First-principles data

[optB88-vdW] Sr3SnS (Pm-3m, no. 221): bulk elastic modulus = 37 GPa